1. initially bare Si0.5Ge0.5(100), with buckled dimers (p(2×2)), after adsorbing 1.6 HF per nm², removal of one surface atom as SiF(g), 1.23 nm² cell: HSE06//r²SCAN+rVV10 (remark: not checked against measurements; an upper bound; one random arrangement of the alloy) removal energy (at the easiest site found, with any ligands taken from the surface) 4.66 eV
2. MgCp2 adsorbed on TiN(111), with a full layer of NH in the places of the next N, coverage 1.08 per nm², intact: r²SCAN+rVV10 (remark: an idealized termination) net Bader charge on the adsorbate -0.01 e, work function change on adsorption 0.08 eV